Calculated properties

According to r2SCAN meta-GGA, NiY3 (space group Cmcm) has a flat-surface absorptance averaged over the solar spectrum of 46 %, a localised surface plasmon Q factor (−ε_1/ε_2) for 633 nm light of 0.00, a R(633 nm) of 50 %, a daylight transmittance at a film thickness of 10 nm of 29 %, a difference in %R between polarizations (λ = 633 nm) of 5 points and an ω_p,mid/ω_p,max (principal values) of 0.76.

At the r2SCAN meta-GGA level, Ir2AuS4 (space group P2/m) shows a theoretical density of 7.79 g cm⁻³, a signed distance to the hull of all other phases (positive above) of 122 meV/atom, an E_coh per atom of 4.56 eV atom⁻¹ and a D(E_F) of 0.60 per eV per atom.